We ran vdW-DF-C09 on a neutral Ti antisite on the Mo site (site 3 of 3) in TiMo3S6Se2 in No. 6 (24-atom simulation cell) and found that its electronic density of states near the Fermi level (within about 0.4 eV) is 0.573 states/eV per atom.
We ran rSCAN on Zr2CoPd3Ge3 in No. 38 (remark: doubtful: it includes the strain energy of another functional's geometry) and found that its formation energy is -0.6 eV atom⁻¹.
We ran DFT-r2SCAN on a neutral Bi antisite on the I site in a sheet of Bi2O2BrI (24-atom simulation cell) (remark: doubtful) and found that its total spin magnetic moment of the cell is 2 Bohr magnetons and its max. atomic spin moment ms is 1.177 Bohr magnetons.
We ran r2SCAN+rVV10 on Ba2Cu3BiO6 in No. 123 and found that its volume is 15 Å³ per atom.
When Ca2LaAg2Al7 in No. 166 is calculated with PET-OMAD-S (machine-learned potential), the formation energy is -0.4 eV atom⁻¹.
We ran SOGGA on a substitutional Li impurity at the Au site in Y3Ru2Au in No. 123 (substituted fraction x = 1/4) and found that its electronic density of states near the Fermi level (within about 0.4 eV) is 0.556 states/eV per atom.
When a (010) thin film of NiAgSe3 (ca. 12 Å thick, in the ordered crystal's own setting, outermost Se sites occupied by S) is calculated with DFT-HSE06, the magnetic moment per atom is 0.2 Bohr magnetons per atom.
When Sb substituting for Se in Sr3Sc2Cu2O5Se2 in I4/mmm (1 in 4) is calculated with optPBE-vdW (remark: doubtful: it includes the strain energy of another functional's geometry), the energy of substitution is 1.8 eV.
When Zn4Se3Te in Amm2 is calculated with DFT-HSE06, the theoretical widest DOS gap near the Fermi level EF is 1.726 eV and the theoretical E_gap (HOMO-LUMO) is 1.726 eV.
When the CaMgPt2Al (100) surface in No. 119 (6.1 Å slab) is calculated with DFT-PBEsol (remark: doubtful), the electronic density of states near the Fermi level (within about 0.2 eV) is 0.326 states/eV per atom.
We ran DFT-HSE06 on the Sr2InAs2 (100) surface in No. 36 (8.6 Å slab) and found that its theoretical direct band gap is 0.775 eV.
We ran DFT-PBEsol on Cd2OS in I-42d and found that its c44 is 28.20 GPa, its ν_VRH is 0.405, its longitudinal wave speed cL in a polycrystal is 4.257 km s⁻¹, its polycrystalline shear wave velocity is 1.702 km s⁻¹ and its Debye characteristic temperature from elastic data is 211.2 K.
When a substitutional Ga impurity at the Zn site (3-fold site) in PrZn3P3 in No. 194 (substituted fraction x = 1/18) is calculated with GAM (remark: doubtful: it includes the strain energy of another functional's geometry), the energy of substitution is -0.8 eV.
When MgInVCl6 in P312 is calculated with r2SCAN+rVV10, the magnetic moment per atom is 0.2 Bohr magnetons per atom.
We ran r2SCAN+D4 on NiAs-type AlP in P63/mmc and found that its electronic density of states near the Fermi level (within about 0.4 eV) is 0.154 states/eV per atom.
We ran DFT-r2SCAN on a neutral Cd antisite on the Ga site in CdGa2SiO6 in No. 164 (40-atom simulation cell) and found that its theoretical widest DOS gap near the Fermi level EF is 1.285 eV and its theoretical E_gap (HOMO-LUMO) is 0.000 eV.